Simulation summary

Q: What does DFT (PBEsol) give for Si substituting for As (next to 1 B) in In3B2P2As3 in Cm (1 in 9) (remark: doubtful: it relaxed to a cell whose proportions differ from the given one's by over 8%)?
A: The DOS within ~0.4 eV of E<sub>F</sub> is 0.120 states/eV per atom.